CaGe(BO3)2 (space group R-3, #148), aluminum atom occupying a germanium lattice site (Al_Ge), in the growth that favours it most
functional: r2SCAN with HSE06 band edges
remark: further charges may be stable
formation energy in the 0 charge state with the Fermi level at the valence band maximum: 1.59 eV
formation energy in the -1 charge state with the Fermi level at the valence band maximum: 3.30 eV

silicon-nitrogen glass (42.9 at.% Si and 57.1 at.% N), ruthenium atom occupying a silicon site (Ru_Si)
functional: HSE
remark: this method missed its lab check in oxides; a learned potential made the glass
standard deviation over sites of the vertical charge transition level above the VBM, charge +1 to 0: 0.52 eV
standard deviation over sites of the vertical charge transition level above the VBM, charge 0 to +1: 0.07 eV
standard deviation over sites of the vertical charge transition level above the VBM, charge 0 to -1: 0.30 eV
standard deviation over sites of the vertical charge transition level above the VBM, charge -1 to 0: 0.45 eV
standard deviation over sites of the vertical charge transition level above the VBM, charge -1 to -2: 0.50 eV

Hf5Fe3 (space group P4/mmm)
functional: r2SCAN + SOC
MAE: 1.9 meV per magnetic atom
magnetic anisotropy field H_K: 51 T

chalcopyrite CdSiSb2, nickel atom occupying a cadmium lattice site (Ni_Cd)
functional: HSE
charge-state transition level (−/0) referenced to the VBM: 0.16 eV
charge-state transition level (−/0) under the CBM: 0.78 eV